Simulation summary

Crystal, Functional, Work function [eV], Ordering energy [meV], Film's stress [N/m], Work of separation [J/m²]
MgO/NiO/ZnO/Pt(100) under 2% tensile strain, PBE, 3.25, 53.9, -3.14, 2.58